First-principles data

When aminated m-HfO2(001) (initially 3.8 μ-NH2 nm⁻² and 3.8 μ-OH nm⁻²) at an adsorbed HF coverage of 5.7 nm⁻² (1.05 nm^2 surface supercell) is calculated with r2SCAN+rVV10 (remark: a rebuilt layer, which a real surface needn't reach; from a provisional projection; the starting surface has a lower form), the initial-state average ICOHP of the back bonds to Hf left unbroken, for surface N that gains 1 added H neighbors is -4.44 eV and the mean ICOHP of the intact N–Hf back bonds after modification, for surface N bonded to 1 added H is -3.02 eV.